{"formula": "HgMg4S3Se2", "sg": "Imm2", "xc": "PET-MAD-S 1.6 (machine-learned potential)", "shear modulus (Hill average) [GPa]": 17.88, "Young's modulus (Hill average) [GPa]": 48.18, "Poisson's ratio (Hill average)": 0.347, "longitudinal speed of sound in a polycrystal [km/s]": 4.549, "transverse speed of sound in a polycrystal [km/s]": 2.199, "elastic Debye temperature [K]": 252.4}
{"formula": "Mg2CdZnO4", "sg": "P3m1", "case": "(0001) biaxial strain, ε = +2.4%", "xc": "vdW-DF-cx", "hole mass (harmonic mean over directions) [m_e]": 0.942, "energy relative to the unstrained cell [meV/atom]": 5.619, "mean in-plane stress, positive in tension [GPa]": 2.583}
{"formula": "CdB2C8N8", "sg": "P-3m1", "xc": "PET-MAD-S 1.6+D3(BJ) (machine-learned potential)", "formation energy [eV per atom]": 0.2}
{"formula": "ordered Sn0.5Ge0.5O2", "sg": "Cmmm", "xc": "DFT (r2SCAN)", "lattice constant a [Å]": 6.437, "lattice constant b [Å]": 6.551, "lattice constant c [Å]": 3.050, "density [g/cm³]": 6.593, "mean distance to the nearest neighbour [Å]": 1.924, "shortest distance from Ge to its first shell of neighbours [Å]": 1.876}
{"formula": "Na2LiWO3Br3", "sg": "R3", "xc": "DFT (r2SCAN)", "mean electron effective mass [electron masses]": 1.64}
{"formula": "VNi3AlGa", "sg": "Pmm2", "case": "in the unit cell of TaNi3AlGa", "xc": "DFT (LDA)", "net magnetic moment [μB per atom]": 0.0}
{"formula": "NiPd2Fe", "sg": "P4/mmm", "case": "under biaxial strain of +2% in the (001) plane, other dimensions fixed", "xc": "DFT (LDA)", "orbital moment of the most magnetic element [μB]": 0.101}
{"formula": "KAuCdSe2", "sg": "P2/c", "xc": "PET-MAD-S 1.6 (machine-learned potential)", "lowest optical phonon at the zone centre (negative if imaginary) [cm⁻¹]": 36.26}
{"formula": "Mg3CdIr4Rh4Al4", "sg": "P-43m", "xc": "DFT (PBEsol)", "formation energy [eV per atom]": -0.6}
{"formula": "europium(III) bromide (EuBr3)", "sg": "Cmcm", "xc": "rev-vdW-DF2", "density of states within about 0.2 eV of the Fermi level [states/eV per atom]": 2.107, "spin polarisation near the Fermi level [%]": 93.81, "largest spin moment on one atom [μB]": 6.268}
{"formula": "UNiC2", "sg": "P4/nmm", "xc": "PBEsol+SOC", "net magnetic moment [μB per atom]": 0.1}
{"formula": "Hf4WSe8Te2", "sg": "P3m1", "xc": "TM", "remark": "doubtful: it includes the strain energy of another functional's geometry", "formation energy [eV per atom]": -1.0}
{"formula": "In5AlP6", "sg": "Pm", "xc": "vdW-DF", "remark": "doubtful: it includes the strain energy of another functional's geometry", "formation energy [eV per atom]": -0.3}
{"formula": "MgLuCu2", "sg": "P4/mmm", "xc": "r2SCAN+D4", "volume [Å³ per atom]": 17}
{"formula": "AsS2", "sg": "C2/m", "case": "uniaxial [010] strain of -1%", "xc": "HSE06+D3", "lattice constant a [Å]": 12.31, "lattice constant b [Å]": 3.636, "lattice constant c [Å]": 6.838, "density [g/cm³]": 3.303, "mean distance to the nearest neighbour [Å]": 2.163, "shortest distance from S to its first shell of neighbours [Å]": 2.051}
{"formula": "Ni2SiSe4", "sg": "Fd-3m", "xc": "DFT (LDA)", "density of states within about 0.4 eV of the Fermi level [states/eV per atom]": 0.578}
{"formula": "SnSbAs2", "sg": "R3m", "xc": "BEEF-vdW", "formation energy [eV per atom]": 0.1}
{"formula": "TaAu5", "sg": "Cmmm", "xc": "MACE-MPA-0 (machine-learned potential)", "remark": "doubtful: it relaxed to a cell whose proportions differ from the given one's by over 8%", "bulk modulus [GPa]": 151}
{"formula": "SrPd5Ge2", "sg": "Immm", "case": "(001) biaxial strain, ε = +2.4%", "xc": "DFT (r2SCAN)", "longest distance from Sr to its first shell of neighbours [Å]": 4.076, "strain normal to the (001) plane [%]": -2.449}
{"formula": "Sc4FeZn3", "sg": "P4/mmm", "xc": "DFT (PBEsol)", "lattice constant a [Å]": 3.200, "lattice constant c [Å]": 13.34, "density [g/cm³]": 5.248, "mean distance to the nearest neighbour [Å]": 2.786}
{"formula": "ordered Na0.8Cs0.2H", "sg": "R-3m", "xc": "PET-MAD-S 1.6 (machine-learned potential)", "shear modulus (Hill average) [GPa]": 15.74, "Young's modulus (Hill average) [GPa]": 36.10, "elastic constant C11 [GPa]": 37.87, "elastic constant C12 [GPa]": 9.92, "elastic constant C13 [GPa]": 4.71, "elastic constant C33 [GPa]": 39.00}
{"formula": "Cd5Mg2Te7", "sg": "R3m", "case": "uniaxial [0001] strain of -0.8%", "xc": "DFT (r2SCAN)", "hole mass (harmonic mean over directions) [m_e]": 0.295, "energy relative to the unstrained cell [meV/atom]": 0.393, "uniaxial stress, positive in tension [GPa]": -0.398}
{"formula": "Ba2CaMgCd2N2As2", "sg": "Cm", "xc": "hybrid DFT (HSE06)", "calculated band gap [eV]": 0.7}
{"formula": "NiRh7Pd2", "sg": "C2", "xc": "HISS", "net magnetic moment [μB per atom]": 1.2}